When a sheet of TaMo4Se10 in P1 (2 layers) is calculated with MS1, the theoretical energy gap is 0.00 eV.

When Re substituting for Cu in MgCu2SiS4 in Pmn21 (1 in 8) is calculated with TM (remark: doubtful: it includes the strain energy of another functional's geometry), the ΔE$_{sub}$ is 4.72 eV.

When ZnCoRuTa in #216 is calculated with SevenNet-0 (machine-learned potential) (remark: without LO-TO splitting), the highest Γ-point phonon frequency is 176 cm^-1.

We ran GGA-PBEsol on a neutral C vacancy in TaTiCN in #160 (28-atom host supercell, chemical potentials taken from the elemental phases) and found that its formation energy is 1.22 eV.

We ran GGA-PBEsol on Nb-site W in NbGe$_{2}$ in #153 (1/9 substitution) and found that its D(E) averaged from about 0.4 eV below to about 0.4 eV above E$_{F}$ is 0.358 states/eV per atom.

When the (100) face of Ga$_{2}$In$_{3}$As$_{2}$Sb$_{3}$ in #119 (slab thickness = 4.4 Å) is calculated with GGA-PBEsol, the conduction band minimum below the vacuum level is 4.22 eV.

We ran HSE06 on a neutral Sn vacancy (next to 1 Ge and 3 Si) in Sn$_{2}$Ge$_{5}$Si$_{9}$ in #1 (32-atom supercell) and found that its theoretical HOMO-LUMO energy gap ΔE$_{HL}$ is 0.000 eV.

We ran r2SCAN+rVV10 on Sb$_{16}$Te$_{5}$Se in #10 and found that its mixing energy relative to Sb$_{8}$Te$_{3}$ and Sb$_{8}$Se$_{3}$ in the R$\bar{3}$m structure is -0.902 meV per atom.

We ran r2SCAN-L on Cu$_{2}$C$_{3}$S$_{3}$ in #2 and found that its D(E) averaged from about 0.4 eV below to about 0.4 eV above E$_{F}$ is 0.224 states/eV per atom.

When TiZr$_{2}$Pb$_{3}$O$_{9}$ in #8 is calculated with RS-DDH, the theoretical largest spacing between adjacent energy levels near the Fermi level is 4.272 eV and the theoretical HOMO-LUMO energy gap ΔE$_{HL}$ is 4.272 eV.

When neutral Ru on the Ni site in AlGaNiRu in #47 (32-atom supercell) is calculated with r²SCAN, the D(E) averaged from about 0.4 eV below to about 0.4 eV above E$_{F}$ is 0.241 states/eV per atom.

We ran HSE06 on a neutral Ru vacancy in Ru$_{2}$LaGeN in #63 (30-atom supercell) and found that its D(E) averaged from about 0.4 eV below to about 0.4 eV above E$_{F}$ is 0.359 states/eV per atom.

We ran GGA-PBEsol on Co-site Fe in Al$_{3}$Ag$_{4}$Co in #25 (1/4 substitution) and found that its ΔE$_{sub}$ is 0.36 eV.

When AlCuCa in #139 is calculated with r2SCAN+rVV10, the D(E) averaged from about 0.4 eV below to about 0.4 eV above E$_{F}$ is 0.344 states/eV per atom.

When an isolated sheet of MoO$_{2}$Cl$_{2}$ in #9 (2 layers thick) is calculated with rVV10, the electron effective mass m* is 1.00 m0.

When a sheet of SbSe in C2/m (3 layers) is calculated with HSE06+D3(BJ) (remark: doubtful), the theoretical energy gap is 0.21 eV.

When ZrHf$_{2}$Mg$_{3}$N$_{6}$ in #12 is calculated with PET-OMat-S (machine-learned potential), the compression modulus is 177 GPa.

We ran GGA-PBEsol on Fe-site Pt in SnFe$_{3}$ in #194 (1/18 substitution) and found that its D(E) averaged from about 0.4 eV below to about 0.4 eV above E$_{F}$ is 0.804 states/eV per atom, its spin polarisation of the electronic states near the Fermi level is -29.26 %, its total spin moment per cell is 38.05 μ_B and its maximum local spin moment is 2.349 μ_B.

We ran GGA-PBEsol on a neutral Se vacancy in Hg$_{3}$S$_{2}$Se in #8 (36-atom host supercell, chemical potentials taken from the elemental phases) and found that its formation energy is 1.63 eV.

We ran mBEEF on a neutral Ir vacancy in IrCa$_{4}$ in #221 (calcium-rich, 40 atoms/cell) (remark: doubtful: it includes the strain energy of another functional's geometry) and found that its formation energy is -0.28 eV.

We ran sX-LDA on a sheet of Sb2S3 and found that its ionization potential (IP) is 5.44 eV.

We ran OFR2 on Ti-site Hf (site 2 of 2) in NiTi$_{3}$S$_{6}$ in #163 (1/12 substitution) and found that its D(E) averaged from about 0.4 eV below to about 0.4 eV above E$_{F}$ is 0.448 states/eV per atom.

We ran MACE-MPA-0 (machine-learned potential) on Hg$_{2}$CdS$_{3}$ in #44 and found that its compression modulus is 49 GPa.

When Pt substituting for Mn in Sr3MnN3 in Cmcm (1 in 4) is calculated with rMS-RPBEl (remark: doubtful: it includes the strain energy of another functional's geometry), the ΔE$_{sub}$ is 2.02 eV.

When Te-site Bi in ZnAg$_{2}$GeTe$_{4}$ in #121 (1/16 substitution) is calculated with r²SCAN, the D(E) averaged from about 0.4 eV below to about 0.4 eV above E$_{F}$ is 0.217 states/eV per atom.

We ran rVV10 on I-site S (site 2 of 3) in ZrI$_{2}$Cl in #38 (1/16 substitution) and found that its D(E) averaged from about 0.4 eV below to about 0.4 eV above E$_{F}$ is 0.420 states/eV per atom.

We ran LDA on a neutral P vacancy (next to 2 Al and 2 Ga) in Al$_{4}$Ga$_{3}$P$_{7}$ in #146 (28-atom supercell) (remark: doubtful) and found that its total spin moment per cell is 0.161 μ_B and its maximum local spin moment is 0.039 μ_B.

When a neutral H interstitial in PbBPO5 in P3121 (24-atom cell, from the pure elements) is calculated with HSE06 (remark: doubtful: it includes the strain energy of another functional's geometry), the formation energy is 2.96 eV.

We ran GGA-PBEsol on Ca-site Pb (site 2 of 2) in V$_{2}$Ca$_{3}$O$_{8}$ in #12 (1/12 substitution) and found that its ΔE$_{sub}$ is 4.40 eV.

We ran GGA-PBEsol on the (110) face of BiCaO$_{2}$Cl in #11 (slab thickness = 10.2 Å) and found that its surface energy γ is 0.47 J m-2.

We ran GGA-PBEsol on a neutral O vacancy in Fe$_{2}$Sr$_{2}$OS$_{2}$F$_{2}$ in #139 (36-atom supercell) (remark: doubtful) and found that its total spin moment per cell is 27.49 μ_B.

We ran HSE06+D3 on Ti2F3Br3 in Amm2 and found that its cell volume per atom is 24.3 Å^3/atom.